First-principles data

Q: What does BEEF-vdW give for MnFe3Si4 in No. 146?
A: The average DOS within approximately ±0.4 eV of the Fermi level is 0.814 states/eV per atom, the degree of spin polarisation around EF is -11.94 % and the largest single-site spin moment (m_max) is 0.611 μB.

Task: estimate the HSE06 result for RbBaRhF6 in No. 216.
Answer: ΔEf -2.8 eV per atom

Q: What does r²SCAN+D3(BJ)-ATM give for neutral hydrogen at an interstitial site (H_i) in In6GaP4As3 in No. 8 (28-atom cell, from the pure elements) (remark: doubtful: it includes the strain energy of another functional's geometry)?
A: The formation energy E_f is 1.4 eV.

Task: estimate the HISS result for a thin (100)-oriented layer of TiCoPtGa (about 10 Å thick, with In for the outermost Ga).
Answer: calculated band gap 0.0 eV